DFT results

Ba2AuP (Fm-3m), temperature: 600, bands: hse06, carriers: electrons, doping: 19 by AMSET without the carriers' screening of phonons (r²SCAN's bands fitted to HSE06's, with spin-orbit coupling) => Seebeck coefficient with 10¹⁹ electrons per cm³ at 600 K by AMSET -352 μV/K, peak power factor with electrons at 600 K by AMSET 50.1 μW/(cm K²), peak power factor with electrons at 600 K by AMSET along the best axis 50.1 μW/(cm K²), ratio of the best axis's peak power factor with electrons at 600 K by AMSET to the worst axis's at that doping 1.0, peak figure of merit with electrons at 600 K for an assumed lattice 1.41
Na2YScSeS3 (R3m) by Meep, on r²SCAN with the gap of HSE06 => wire grid's extinction ratio at 193 nm 47.8 dB, wire grid's transmittance at 193 nm 28 %
monoclinic Ti$_3$Sn$_{11}$O$_7$ (P2$_1$), gap: HSE06, wavelength: 365, period: 100, width: 30, height: 150 by Meep, on r²SCAN => wire-grid extinction ratio at 365 nm 40.1 dB, wire-grid transmittance at 365 nm 63 %
cubic CaRhH$_3$ (Pm$\bar{3}$m) by DFT (PBEsol) => magnetic moment 0.00 μB/atom
La2SbO (P4/nmm) by r²SCAN+rVV10 => formation energy -2.37 eV/atom
monoclinic Sr$_2$PaP$_3$ (C2/m) by r²SCAN+rVV10 => static dielectric constant 21.5
3R-copper indium oxide, carriers: electrons by full matrix elements in PBEsol, on HSE06's bands => electron mobility from full matrix elements 190 cm²/(V s)
Al4Cu3SmO12 (Im-3, #204) by r²SCAN+U => formation energy -2.43 eV/atom
rhombohedral WSiP$_3$ (R3m) by rev-vdW-DF2 => density 6.19 g/cm³, energy above competing phases 185 meV/atom, states at Fermi level 0.48 per eV per atom
trigonal Ag$_5$Pb$_2$O$_6$ (P$\bar{3}$1m) by DFT (r2SCAN) => shear modulus 18 GPa, Young's modulus 52 GPa
tetragonal TiSnO$_4$(112) (I$\bar{4}$m2) by DFT (r2SCAN) => surface energy 1.23 J/m2
TlGaGeSiO6 (I41/a) by DFT (r2SCAN) => volume 15.8 Å³/atom